DFT results

| compound | symmetry | method | result |
|---|---|---|---|
| La4CoTe2 | I4/mmm | r²SCAN+rVV10 | minimum lanthanum–cobalt bond distance d<sub>min</sub> 2.43 Å; minimum lanthanum–tellurium bond distance d<sub>min</sub> 3.35 Å |
| CsNpSbO<sub>6</sub> | #74 | DFT (r2SCAN) | minimum antimony–oxygen bond distance d<sub>min</sub> 1.96 Å; minimum neptunium–oxygen bond distance d<sub>min</sub> 2.04 Å; minimum cesium–oxygen bond distance d<sub>min</sub> 3.20 Å |
| Ba<sub>6</sub>MgGa | #139 | DFT (r2SCAN) | minimum barium–gallium bond distance d<sub>min</sub> 3.63 Å; minimum barium–magnesium bond distance d<sub>min</sub> 3.63 Å; nearest-neighbour spacing d(Ba–Ba) 4.11 Å |
| Cs2RbCrCl6 | Fm-3m | r²SCAN+U+rVV10 | minimum chromium–chlorine bond distance d<sub>min</sub> 2.35 Å; minimum rubidium–chlorine bond distance d<sub>min</sub> 3.03 Å; minimum cesium–chlorine bond distance d<sub>min</sub> 3.82 Å |
| Heusler Ni2HfAl | Fm-3m | DFT (r2SCAN) | minimum nickel–aluminum bond distance d<sub>min</sub> 2.62 Å; minimum nickel–hafnium bond distance d<sub>min</sub> 2.62 Å |
| MgZrCo | #63 | DFT (r2SCAN) | minimum magnesium–cobalt bond distance d<sub>min</sub> 2.59 Å; minimum zirconium–cobalt bond distance d<sub>min</sub> 2.64 Å |
| Ti3Ir2Ga3 | P-62m | DFT (r2SCAN) | minimum titanium–iridium bond distance d<sub>min</sub> 2.60 Å; minimum iridium–gallium bond distance d<sub>min</sub> 2.75 Å |
| LaRh<sub>2</sub>B<sub>2</sub> | #70 | DFT (r2SCAN) | minimum rhodium–boron bond distance d<sub>min</sub> 2.09 Å; minimum lanthanum–boron bond distance d<sub>min</sub> 3.02 Å |
| BaZrNb2O8 | P-3m1 | DFT (r2SCAN) | minimum niobium–oxygen bond distance d<sub>min</sub> 1.77 Å; minimum zirconium–oxygen bond distance d<sub>min</sub> 2.08 Å; minimum barium–oxygen bond distance d<sub>min</sub> 2.82 Å |
| Mg(NH<sub>3</sub>)<sub>2</sub>Cl<sub>2</sub> | #74 | r²SCAN+rVV10 | minimum nitrogen–hydrogen bond distance d<sub>min</sub> 1.02 Å; minimum magnesium–nitrogen bond distance d<sub>min</sub> 2.14 Å; minimum hydrogen–chlorine bond distance d<sub>min</sub> 2.52 Å |
| KLiRhCl<sub>6</sub> | #149 | r²SCAN+rVV10 | minimum rhodium–chlorine bond distance d<sub>min</sub> 2.32 Å; minimum lithium–chlorine bond distance d<sub>min</sub> 2.49 Å; minimum potassium–chlorine bond distance d<sub>min</sub> 3.08 Å |
| Tl<sub>2</sub>YInCl<sub>6</sub> | #146 | r²SCAN+rVV10 | minimum yttrium–chlorine bond distance d<sub>min</sub> 2.63 Å; minimum indium–chlorine bond distance d<sub>min</sub> 3.03 Å; minimum thallium–chlorine bond distance d<sub>min</sub> 3.14 Å |
| CeIClF | #160 | r²SCAN+rVV10 | minimum cerium–fluorine bond distance d<sub>min</sub> 2.42 Å; minimum chlorine–fluorine bond distance d<sub>min</sub> 2.95 Å; minimum cerium–iodine bond distance d<sub>min</sub> 3.30 Å |
| Pd<sub>8</sub>BAs<sub>2</sub> | #12 | DFT (r2SCAN) | minimum palladium–boron bond distance d<sub>min</sub> 2.13 Å; minimum palladium–arsenic bond distance d<sub>min</sub> 2.39 Å |
| ZrNb<sub>2</sub>W | #123 | DFT (r2SCAN) | minimum niobium–tungsten bond distance d<sub>min</sub> 2.78 Å; minimum zirconium–niobium bond distance d<sub>min</sub> 3.01 Å |
| NaAc(TeO<sub>3</sub>)<sub>2</sub> | #15 | DFT (r2SCAN) | minimum tellurium–oxygen bond distance d<sub>min</sub> 1.87 Å; minimum sodium–oxygen bond distance d<sub>min</sub> 2.29 Å; minimum actinium–oxygen bond distance d<sub>min</sub> 2.62 Å |